First-principles data

r2SCAN+rVV10 predicts that a (1 1 0) slab of BiIn3Te2 in #139 has a work function φ of 4.35 eV.

DFT-r2SCAN gives the (001) surface of Mo3Ge2Si4 in I4/mmm a work function φ of 4.52 eV.

DFT-r2SCAN predicts that the (101) surface of Zr5Al13Ge2 in Immm has a work function φ of 3.79 eV.

DFT-r2SCAN gives a (1 1 3) slab of Mg2Pt4Si in #123 a work function φ of 4.78 eV.